Compound & Space group & Case & Functional & Remark & ΔE$_f$ [eV] \\
\hline
LiMg2Pt & Fm-3m & neutral Li vacancy, 32-atom cell, from the pure elements & r2SCAN & - & 0.46 \\
AlCl₃ & C2/m, No. 12 & neutral Cl vacancy (V(Cl)) (site 2 of 2), under +2.4% of biaxial strain in the (001) plane, 32-atom cell, Cl-rich & PBE+D3(BJ) & - & 4.23 \\
GaAlN2 & P3m1 & neutral Ga vacancy, 36-atom cell, from the pure elements & PBEsol & - & 7.65 \\
ordered ZrGe$_{0.5}$Si$_{0.5}$O$_4$ & I$\bar{4}$, no. 82 & neutral antisite Si on the Zr sublattice (SiZr) (site 1 of 2), supercell size: 24 atoms, reference: pure elements & PBE & - & 6.45 \\
tetragonal zirconium(IV) oxide & - & neutral O-site vacancy (VO), 24-atom supercell, Zr-rich conditions & LAK & doubtful: it includes the strain energy of another functional's geometry & 0.54 \\
SnBiSbTe4 & - & neutral Te vacancy (next to 3 Sb and 3 Sn) in a sheet, 28-atom cell, from the pure elements & PBE+D3 & doubtful: it includes the strain energy of another functional's geometry & 1.99 \\
altaite (lead monotelluride) & - & neutral Te-site vacancy (VTe), 32-atom supercell, Te-rich conditions & PBEsol & - & 2.04 \\
chalcopyrite cadmium tin diarsenide & - & neutral antisite As on the Sn sublattice (AsSn), supercell size: 32 atoms, reference: pure elements & PET-MAD-S 1.6 (machine-learned potential) & - & 1.09 \\
Sn2Ge5Si5 & P1 & neutral Si-on-Sn antisite (site 2 of 2), 36-atom cell, from the pure elements & LAK & doubtful: it includes the strain energy of another functional's geometry & -0.77 \\
LiC6 & P6/mmm & neutral Li vacancy, under -3% of biaxial strain in the (0001) plane, 42-atom cell, C-rich & PBEsol & - & -0.01 \\
NbRuSr$_2$O$_6$ & I4/m, no. 87 & neutral O-site vacancy (VO) (4-fold site), supercell size: 30 atoms, reference: pure elements & PBEsol & - & 4.76 \\
zirconium(III) nitride (ZrN) & P6$_3$/mmc, no. 194 & neutral H interstitial (H$_\text{i}$), 36-atom supercell, Zr-rich conditions & PBE & - & 0.65 \\
HgK$_4$P$_2$ & R$\bar{3}$m, no. 166 & neutral antisite P on the Hg sublattice (PHg), supercell size: 28 atoms, reference: pure elements & PBE & - & 0.53 \\
boron nitride (BN) & P$\bar{6}$m2, no. 187 & neutral N-site vacancy (VN) (site 2 of 2), 48-atom supercell, B-rich conditions & PBE & doubtful: it includes the strain energy of another functional's geometry & 5.20 \\
ordered Cd$_{0.6}$Hg$_{0.4}$S$_{0.8}$Se$_{0.2}$ & Cm, no. 8 & neutral Cu interstitial (Cu$_\text{i}$), supercell size: 30 atoms, reference: pure elements & SevenNet-0 (machine-learned potential) & - & 0.50 \\
Si$_4$GeC$_3$ & P$\bar{4}$3m, no. 215 & neutral antisite Si on the Ge sublattice (SiGe), supercell size: 32 atoms, reference: pure elements & TPSS & doubtful: it includes the strain energy of another functional's geometry & -0.35 \\